formula & space group & system & functional & calculated min. direct gap [eV] \\
\hline
ordered CaTe$_{0.25}$Se$_{0.75}$ & R$\bar{3}$m & - & RS-DDH+SOC & 3.420 \\
GaScBaTe$_4$ & P$\bar{4}$2m & - & HSE06 & 2.540 \\
Mg3BN3 & P4/mmm & -2.4% uniaxial strain along [110] & r²SCAN & 0.799 \\
AuBa$_2$O$_2$Cl & R$\bar{3}$m & (11$\bar{2}$0) in-plane biaxial strain of +2% & HSE06 & 3.606 \\